First-principles data

HSE06-D3(BJ)//r2SCAN+rVV10 gives the reaction O-H* + InMe3 → O-InMe2* + CH4 (first ligand exchange) on hydroxylated α-Al2O3(0001), with 5.1 terminal OH and 5.1 bridging OH per nm² (1.37 nm² cell) (remark: r2SCAN+rVV10 missed its lab check on barriers) an activation barrier (from the adsorbed state) of 0.60 eV, a transition-state energy (relative to the separated reactants) of -0.33 eV and a reverse barrier (from the adsorbed products) of 1.69 eV.